Calculated properties

We ran r²SCAN+rVV10 on a Sr4P2O(110) [I4/mmm]/silicon(111) [Fd-3m] stack, fit 3 and found that its shortest distance across the interface is 2.27 angstrom.
When a tin(101) [I41/amd]/Co2AlSi2(0001) [P-3m1] stack is calculated with r²SCAN+rVV10, the ideal work of separation is 1.73 J/m2, the shortest distance across the interface is 2.62 angstrom and the Φ(Sn) − Φ(Co2AlSi2) is -1.04 eV.
When Sc4In2O [I4/mmm, tetragonal] is calculated with r2SCAN meta-GGA, the V/N is 20 Å^3/atom.
When bismuth(0001) on a calcium stannate (001) substrate is calculated with r²SCAN+rVV10, the separation between the metal and substrate slabs is 2.36 angstrom.
When germanium/Si0.5Ge0.375Sn0.125 on a (001) Si0.1875Ge0.8125 substrate is calculated with HSE06 with spin–orbit coupling, the electron barrier from Ge into Si0.5Ge0.375Sn0.125 is -0.125 eV, the hole barrier from Ge into Si0.5Ge0.375Sn0.125 is 0.251 eV, the calculated band gap of Ge is 0.710 eV and the calculated band gap of Si0.5Ge0.375Sn0.125 is 0.835 eV.
We ran r²SCAN+rVV10 on a potassium phosphide (0001) [P63/mmc]/barium titanate (100) [P4mm] stack and found that its ideal work of separation is 1.11 J/m2, its shortest distance across the interface is 2.32 angstrom and its interface dipole is -2.16 eV.
When P63/mmc Pt2B(0001) on Fm-3m TiN(100) is calculated with r²SCAN+rVV10, the ideal work of separation is 2.15 J/m2, the shortest distance across the interface is 2.73 angstrom and the Φ(Pt2B) − Φ(TiN) is 2.57 eV.
We ran r²SCAN+rVV10 on a vertical Mo0.75W0.25Se2/PtSSe heterostructure of monolayers and found that its areal binding energy is 16.0 meV Å⁻², its separation between the two sheets is 3.52 angstrom and its interface dipole is -0.0344 eV.
When a palladium(111) [Fm-3m]/tungsten disulfide (0001) [P63/mmc] stack is calculated with r²SCAN+rVV10 (remark: this method failed a lab check: work of separation), the ideal work of separation is 1.24 J/m2.
When Pm-3m HoRh(111) on I-4 Ni3P(110) is calculated with r²SCAN+rVV10, the ideal work of separation is 3.02 J/m2, the shortest distance across the interface is 2.26 angstrom and the Φ(HoRh) − Φ(Ni3P) is -1.00 eV.
We ran r²SCAN+rVV10 with HSE06 band edges on the ScAlN2(010) [Pmc21] [wurtzite (10-10)]/magnesium silicon nitride (100) [Pna21] interface and found that its hole barrier from ScAlN2 into MgSiN2 is -0.0335 eV and its electron barrier from MgSiN2 into ScAlN2 is -1.41 eV.
When a tantalum(110) [Im-3m]/erbium(0001) [P63/mmc] stack, fit 3 is calculated with r²SCAN+rVV10, the ideal work of separation is 3.38 J/m2, the shortest distance across the interface is 2.92 angstrom and the Φ(Ta) − Φ(Er) is 1.66 eV.
We ran r²SCAN+rVV10 with HSE06 band edges on R3m Sb2TeSe2(0001) on F-43m CdS(111)A and found that its hole barrier from Sb2TeSe2 into CdS is 0.398 eV and its electron barrier from CdS into Sb2TeSe2 is -1.21 eV.
When gadolinium scandate (110) [Pnma] contacted by TaIr3(111) [Pm-3m], fit 2 is calculated with r²SCAN+rVV10 with HSE06 band edges (remark: this method failed a lab check: a barrier's change between two metals on one substrate; 4f levels left out), the E_c − E_F at the interface is 3.05 eV and the E_F − E_v at the interface is 3.23 eV.
When TaV2C [Cmcm, orthorhombic] is calculated with r2SCAN meta-GGA, the enthalpy of formation is -0.4 eV/atom.
When a palladium(100) [Fm-3m]/thorium silicate (110) [I41/amd] stack, fit 2 is calculated with r²SCAN+rVV10, the shortest distance across the interface is 2.08 angstrom and the interface dipole is 0.372 eV.